Calculated properties

| Compound | Symmetry | measured | Theory | Remark | Polycrystalline P-wave velocity [km s⁻¹] | Isotropic aggregate VS [km s⁻¹] | θD^el [K] |
|---|---|---|---|---|---|---|---|
| LiBeIrCu | F-43m | - | SevenNet-l3i5 (machine-learned potential) | - | 5.130 | 2.364 | 356.5 |
| In3GaSbP3 | R3m | - | PBEsol | - | 4.503 | 2.456 | 275.1 |
| YTaW4 | F-43m | - | MACE-MPA-0 (machine-learned potential) | - | 4.620 | 2.192 | 276.6 |
| zinc-blende GaP | F-43m | longitudinal speed of sound = 6.32 km/s (298 K), transverse speed of sound = 3.75 km/s, Debye temperature = 445 K (zincblende) | PBEsol | - | 6.127 | 3.587 | 435.6 |
| Sn3Si2Ge11 | Pm | - | SevenNet-l3i5 (machine-learned potential) | - | 4.247 | 2.158 | 244.8 |
| In5GaSb5As | Cm | - | SevenNet-l3i5+D3(BJ) (machine-learned potential) | - | 3.298 | 1.546 | 161.8 |
| Nb6BiSb | Pm-3 | - | PBE | - | 5.203 | 2.752 | 343.4 |
| InN | F-43m | InN (P63mc): Debye temperature = 660 K (298 K) | PBEsol | - | 5.457 | 2.760 | 369.4 |
| Sc2GaAlN4 | Cm | - | PBE | - | 8.653 | 5.047 | 763.8 |
| cubic CsHgCl3 | Pm-3m | - | PBEsol | doubtful | 3.175 | 1.537 | 166.6 |
| zinc-blende InAs | F-43m | longitudinal speed of sound = 4.28 km/s, transverse speed of sound = 2.35 km/s, Debye temperature = 249 K (sphalerite, 0 K) | PBEsol | doubtful: the k-mesh, or the interpolation on it, may be too coarse | 3.807 | 1.831 | 201.2 |
| Be6Te5S | Cm | - | PBEsol | - | 5.029 | 2.998 | 360.3 |